Crystal, System, Theory, Remark, ¹⁷O quadrupolar coupling constant C_Q [MHz], Quadrupole asymmetry parameter η
amorphous InGaZnO4, "O atom (bonded to 1 Ga and 3 Zn; 3.45 Å from the defect) at interstitial H (charge +1; as a hydroxyl; nearest metals Ga at 2.5 Å, Zn at 2.5 Å, Zn at 2.5 Å, Zn at 2.6 Å and Ga at 3.0 Å)", r²SCAN, such values missed their lab check; a learned potential made the glass, -2.59, 0.16